cubic La3Ni4Ga4 (I-43m, No. 217); r²SCAN; σ_abs/V for a small spherical nanoparticle in water at λ = 400–700 nm 16 μm²/μm³; σ_abs/V for a small spherical nanoparticle in water at λ = 700–1350 nm 4.2 μm²/μm³
C12H8CdCl2N2 (C2/c); r²SCAN+rVV10; per-atom electron population of the occupied N(2p) states 3.6; N 2p-band center vs. VBM (occupied states) -4.06 eV; per-atom electron population of the occupied H(1s) states 0.7; H 1s-band center vs. VBM (occupied states) -5.65 eV; per-atom electron population of the occupied Cd(4d) states 10; Cd 4d-band center vs. VBM (occupied states) -6.32 eV